Simulation summary

Calculations on a 6-layer stack of BN in Ab Bc Ca Bc Ab Bc stacking (atomic planes listed from the bottom, A/B/C for anions and a/b/c for cations) with HSE06 on r2SCAN+rVV10 geometries (remark: not checked against measurements) yield a layer 6 character of the valence-band maximum (bottom layer = 1) of 0.00 %, a M-valley conduction band edge E_c relative to the vacuum level on the upper side of -1.038 eV, a fraction of the CBM probability density in layer 1 from the bottom of 6 %, a fraction of the CBM probability density in layer 2 from the bottom of 17 %, a fraction of the CBM probability density in layer 3 from the bottom of 47 % and a fraction of the CBM probability density in layer 4 from the bottom of 20 %.